Simulation summary

We ran r²SCAN ΔSCF on r²SCAN+rVV10 geometries on a surface Al atom (bonded to 4 O; 2.4 Å below the adsorbate-free surface's top heavy atom) beside intact adsorbed ZnEt2 on bare amorphous Al2O3 (coverage 0.90 per nm²) (remark: its lab check passed, but had no case like this; one small patch, and a learned potential made the glass; its calibration, in a metal, may not carry over; at best metastable, as a reacted form is lower; a bond of the surface opens) and found that its Al 2p3/2 core-level binding energy (CLBE, from the surface's pre-adsorption vacuum level, aligned to one measured peak) is 80.17 eV.
When gaseous Sc(vinyl)3 (name: trivinylscandium) is calculated with ωB97M-V without VV10//ωB97X-D3(BJ) (remark: not checked against measurements), the rotationally averaged electronic polarisability in the static limit is 15.8 Å3.
We ran LAK on r²SCAN geometries on an O atom (bonded to 1 Ga and 2 Zn; 3.59 Å from the defect) at an O vacancy with one H 2.8 Å away (charge -1; as H on metal; the missing O was bonded to 2 Ga and 1 Zn; the metals nearest to the vacant site are Ga at 1.5 Å, Zn at 1.9 Å, Ga at 2.1 Å, Zn at 3.3 Å and Ga at 3.4 Å) in amorphous gallium-zinc oxide (1:1 Ga:Zn) (remark: such values missed their lab check; a learned potential made the glass; metals trap two of the electrons) and found that its ¹⁷O NMR quadrupolar coupling parameter C_Q is 4.97 MHz.
When the reaction H₂O₂ + GeF₂(OH)(SiH₃) → H₂O + GeF₂(OH)(OSiH₃) in aqueous solution (solutes in molecular (undissociated) form, 1 M in pure water, implicit solvation only) is calculated with ωB97M-V/SMD//B3LYP-D4 (remark: checked against only a few measurements), the change in Gibbs energy on reaction at 25 °C is -415.4 kJ mol⁻¹ and the ΔE_rxn (electronic) is -432.0 kJ mol⁻¹.
We ran HSE06 on r²SCAN geometries on GaP (F-43m) with Se replacing 3.12% of the P atoms (7.7×10²⁰ cm⁻³) (periodically doped with neutral impurities, r2SCAN cell parameters from before doping, excluding SOC) (remark: this method missed its lab check; the sampled k-points may miss some valleys) and found that its EF − EV is 2.468 eV, its electron conductivity effective mass is 0.406 m_0 and its Drude plasma frequency is 1.62 eV.
We ran r2SCAN on cubic SrTiO₃ (Pm-3m) doped with Mo on 3.7% of the Ti sites (6.2×10²⁰ cm⁻³) (periodic array of neutral dopants, at the undoped r2SCAN lattice, site symmetry 4/mmm) (remark: not checked against measurements; another form is close in energy, and other methods may prefer it) and found that its mean Δa/a0 (free cell) is 0.084 %, its solute lattice expansion coefficient (linear strain per solute number density) is 1.35 Å3 and its calculated strain-only band gap change ΔEg on doping is -0.006 eV.
When the band of the Mo-O stretch of O bonded to Mo and Ti (one mode per cell) at the reacting site before the step MoO2Cl* → MoO2* + Cl* (earlier: MoO2Cl2 dissociates at its bond to Cl) on clean anatase-phase TiO₂ (101) (cell area 1.2 nm²) is calculated with rev-vdW-DF2 (remark: not checked against measurements), the IIR per cell (E ⊥ surface) is 37 km/mol.
When an extra Ru atom in amorphous SrTiO3 (charge 0, mean over cells) is calculated with r2SCAN (remark: a learned potential made the glass), the Bader charge of ruthenium (Ru) at the beginning of the diffusion hop is 0.46 e, the N↑ − N↓ in the initial state of migration is 0.0 μB, the Ru nearest-neighbor distance before migration is 2.01 Å and the elastic strain energy of the glass network at the start of migration is 2.46 eV.
We ran PBEsol on HSE06 geometries on Ta on Hf's site next to a vacancy of O in HfZrO4 (Pc) (polar orthorhombic phase, Hf and Zr in alternate (001) planes, charge 0, spin 1/2, on the O site with 2 Hf and 2 Zr at a mean 2.19 Å, about C1 symmetry, nucleus: Hf with 7 O at 2.04 to 2.25 Å, 3.51 Å from the atom with the most spin) (remark: hardly checked against measurements for such a metal; the isotropic part lacks core polarization) and found that its Hf-177 isotropic HFCC is 16.8 MHz and its ¹⁷⁷Hf anisotropic hyperfine parameter b (A∥ = a + 2b) is 0.63 MHz.
We ran PBEsol + Landauer transport on the Σ59 (7-13)[11-2] symmetric tilt grain boundary in fcc Au (remark: the same calculation in r2SCAN missed its lab check; a lower structure may exist) and found that its area-specific resistance is 0.257 fΩ m², its mean reflection coefficient for electrons is 18.6 % and its areal Landauer conductance is 0.7235 ×10¹⁵ S/m².
We ran PBEsol on calcium interstitial migration in quartz-type GeO₂ (path: the lowest for long-range travel along one line, charge +2) (remark: not checked against measurements) and found that its diffusion energy barrier is 0.22 eV, its migration volume ΔVm = ∂Em/∂P is 0.0 Å3, its rate of change of the diffusion barrier with equibiaxial tensile strain in the (001) plane is -5 meV/%, its min. dE_m/dε over orientations (uniaxial stress ∥ [100], tensile ε > 0) is -59 meV/% and its upper limit over orientations of the slope of hopping barrier versus tensile strain, uniaxial loading along [100] is 30 meV/%.
We ran harmonic transition-state theory on RPBE//rev-vdW-DF2 on RhCl₃* → RhCl₂* + Cl* on Al/Rh-terminated RhAl(110) with 3.0 preadsorbed CH₃CH(CH₂)CH₃ per nm² (surface cell area 1.01 nm²) (remark: the layer rearranges into a higher form than its reference, and a lower one may exist; an adsorbed state may be short-lived; it may split as it lands; may be too fast, as any rise to the separated fragments isn't counted) and found that its log10(kf/s⁻¹) at 200 °C is 10.0, its log10(kf/s⁻¹) at 300 °C is 10.5 and its log10(kf/s⁻¹) at 400 °C is 10.9.